With GGA-PBE, we obtain for TaNbO5 (space group Pmm2) (-3% uniaxial strain along [001]) a first-shell Ta bond distance (max.) of 2.236 Å and an average Poisson strain of 0.456 %.

Calculations on MoTaW6 (space group P2/m, monoclinic) (+1% biaxial strain parallel to (001)) with GGA-PBEsol yield a first-shell Ta bond distance (max.) of 2.772 Å and a lattice strain perpendicular to the (001) planes of -0.834 %.

With r²SCAN, we obtain for O6Sn2TaTi (space group Pmm2, orthorhombic) (-1% biaxial strain parallel to (001)) a first-shell Ta bond distance (max.) of 2.342 Å and a lattice strain perpendicular to the (001) planes of 1.585 %.

With GGA-PBEsol, we obtain for TaW4 (space group C2/m) (-1.2% biaxial strain in the (001) plane) a first-shell Ta bond distance (max.) of 2.784 Å and a lattice strain perpendicular to the (001) planes of 1.097 %.

With GGA-PBEsol, we obtain for Ta3NbO10 (space group Amm2) (+1.6% biaxial strain in the (001) plane) a first-shell Ta bond distance (max.) of 1.997 Å and a lattice strain perpendicular to the (001) planes of -1.097 %.

With GGA-PBE, we obtain for NbSe5Ta (space group Cm, monoclinic) (ε_[001] = +1.5%, uniaxial) a first-shell Ta bond distance (max.) of 2.582 Å and an average Poisson strain of -0.037 %.

With GGA-PBE, we obtain for TaTiN2 (space group Imm2) (+2% biaxial strain in the (010) plane) a first-shell Ta bond distance (max.) of 2.215 Å and a lattice strain perpendicular to the (010) planes of -0.573 %.

Calculations on TaTiRu2Rh2Co2 (space group Pmmm) (+2.4% biaxial strain in the (001) plane) with GGA-PBEsol yield a first-shell Ta bond distance (max.) of 2.705 Å and a lattice strain perpendicular to the (001) planes of -2.323 %.

With GGA-PBE, we obtain for ordered Ta0.25Nb0.75Bi (space group Pmm2, orthorhombic) a first-shell Ta bond distance (max.) of 2.897 Å.

Calculations on Al2ScTa (space group Pmn21, orthorhombic) (+2% biaxial strain parallel to (001)) with GGA-PBEsol yield a first-shell Ta bond distance (max.) of 2.953 Å and a lattice strain perpendicular to the (001) planes of -2.078 %.

Calculations on Ta3VS10 (space group Pmm2) (at 2 GPa) with GGA-PBE yield a first-shell Ta bond distance (max.) of 2.641 Å and a change in cell volume of -2.308 %.

With r²SCAN, we obtain for AsNb4P5Ta2 (space group Imm2, orthorhombic) (ε_[001] = +1%, uniaxial) a first-shell Ta bond distance (max.) of 2.593 Å and an average Poisson strain of -0.249 %.

Calculations on Mo5N6Ta (space group C2/m, monoclinic) (external pressure of 6 GPa) with GGA-PBEsol yield a first-shell Ta bond distance (max.) of 2.166 Å and a change in cell volume of -1.548 %.

Calculations on TaNb3W4Mo4 (space group Cm) (+3% uniaxial strain along [100]) with GGA-PBE yield a first-shell Ta bond distance (max.) of 2.839 Å and an average Poisson strain of -0.911 %.

Calculations on Ta2W3 (space group Fmmm) (-1% uniaxial strain along [100]) with GGA-PBEsol yield a first-shell Ta bond distance (max.) of 3.311 Å and an average Poisson strain of 0.313 %.

With GGA-PBE, we obtain for N2TaW (space group Imm2, orthorhombic) (+0.5% biaxial strain parallel to (001)) a first-shell Ta bond distance (max.) of 2.226 Å and a lattice strain perpendicular to the (001) planes of -0.295 %.

With GGA-PBEsol, we obtain for MoO8TaV (space group Cm, monoclinic) (-0.75% biaxial strain parallel to (010)) a first-shell Ta bond distance (max.) of 2.073 Å and a lattice strain perpendicular to the (010) planes of 0.411 %.

Calculations on Ge2TaTi (space group Pmm2, orthorhombic) with GGA-PBEsol yield a first-shell Ta bond distance (max.) of 2.992 Å.

Calculations on CN2Ta2W (space group Amm2, orthorhombic) (ε_[010] = -3%, uniaxial) with GGA-PBE yield a first-shell Ta bond distance (max.) of 2.186 Å and an average Poisson strain of 0.826 %.

With GGA-PBEsol, we obtain for TiTaW (space group Imma) (-2.4% uniaxial strain along [001]) a first-shell Ta bond distance (max.) of 3.205 Å and an average Poisson strain of 0.872 %.

With GGA-PBEsol, we obtain for ordered Ta0.6Nb0.4C (space group C2/m, monoclinic) (+1.2% biaxial strain parallel to (010)) a first-shell Ta bond distance (max.) of 2.252 Å and a lattice strain perpendicular to the (010) planes of -0.747 %.

With GGA-PBE, we obtain for Ge2Si2TaTi3 (space group Pmmm, orthorhombic) (-4.5% biaxial strain parallel to (100)) a first-shell Ta bond distance (max.) of 2.906 Å and a lattice strain perpendicular to the (100) planes of 4.819 %.

Calculations on N6Nb3TaTi2 (space group Cm, monoclinic) (+2.4% biaxial strain parallel to (100)) with GGA-PBE yield a first-shell Ta bond distance (max.) of 2.253 Å and a lattice strain perpendicular to the (100) planes of -0.998 %.

With r²SCAN, we obtain for ordered Ta0.5Nb0.5C (space group C2/m, monoclinic) (ε_[001] = -1.6%, uniaxial) a first-shell Ta bond distance (max.) of 2.235 Å and an average Poisson strain of 0.405 %.